First-principles data

r2SCAN+rVV10 predicts that LiRaI3 (space group Cmcm) has a density of 5.46 g/cm³, an energy above competing phases of 10 meV/atom and a cohesive energy of 3.31 eV/atom.
DFT-r2SCAN gives Ni2BeZn (space group P4/mmm) a density of 7.87 g/cm³, an energy above competing phases of 11 meV/atom, a cohesive energy of 3.99 eV/atom and a states at Fermi level of 0.26 per eV per atom.
DFT-r2SCAN gives SrCuSn₂ (space group Cmcm) a density of 6.33 g/cm³, an energy above competing phases of -11 meV/atom, a cohesive energy of 3.52 eV/atom and a states at Fermi level of 0.33 per eV per atom.
r2SCAN+rVV10 predicts that K₂AgP (space group Cmcm) has a density of 3.29 g/cm³, an energy above competing phases of -45 meV/atom and a cohesive energy of 2.58 eV/atom.
r2SCAN+rVV10 gives Li₂RhSb (space group F4̄3m) a density of 6.61 g/cm³, an energy above competing phases of 85 meV/atom, a cohesive energy of 3.54 eV/atom and a states at Fermi level of 0.44 per eV per atom.
r2SCAN+D4 predicts that CuHS (space group P2/c) has a density of 3.75 g/cm³ and an energy above competing phases of 90 meV/atom.
DFT-r2SCAN gives Ti3O3N2 (space group Cmcm) a density of 3.99 g/cm³ and a cohesive energy of 6.62 eV/atom.
DFT-r2SCAN predicts that Ta₂NiH₂ (space group I4cm) has a density of 13.94 g/cm³, an energy above competing phases of -14 meV/atom, a cohesive energy of 5.30 eV/atom and a states at Fermi level of 0.43 per eV per atom.
DFT-r2SCAN gives SrAcAlO₄ (space group C2/m) a density of 7.21 g/cm³, an energy above competing phases of 14 meV/atom and a cohesive energy of 6.30 eV/atom.
DFT-r2SCAN predicts that LiNbRhAl (space group P4/nmm) has a density of 6.04 g/cm³, an energy above competing phases of 152 meV/atom, a cohesive energy of 4.71 eV/atom and a states at Fermi level of 0.47 per eV per atom.
DFT-r2SCAN gives Li2PtNbO2 (space group P-6m2) a density of 8.35 g/cm³, an energy above competing phases of 104 meV/atom, a cohesive energy of 5.40 eV/atom and a states at Fermi level of 0.11 per eV per atom.
DFT-PBEsol predicts that LiCaPd₂H₆ (space group Fm3̄m) has a density of 4.80 g/cm³ and a states at Fermi level of 0.11 per eV per atom.